1. Ba2PbTe3 (space group P-3m1), -1% biaxial strain in the (0001) plane: PBEsol average volume per atom 38.6 Å^3/atom
2. V3Fe4 (space group I4/mmm), (001) biaxial strain, ε = -2%: PBEsol (remark: doubtful) average volume per atom 11.3 Å^3/atom
3. Ni2AuZn (space group I4/mmm): PBEsol average volume per atom 12.7 Å^3/atom
4. HgAsSb (space group P3m1), (0001) biaxial strain, ε = +2%: mBEEF average volume per atom 26.5 Å^3/atom